{"compound": "Ti₅Nb₂Mo₂", "space_group": "#12", "method": "DFT (r2SCAN)", "imaginary part of the interband dielectric function at 0.5 eV": 134, "imaginary part of the interband dielectric function at 0.75 eV": 73, "imaginary part of the interband dielectric function at 1 eV": 48, "imaginary part of the interband dielectric function at 1.25 eV": 35, "imaginary part of the interband dielectric function at 1.5 eV": 31, "imaginary part of the interband dielectric function at 2 eV": 22}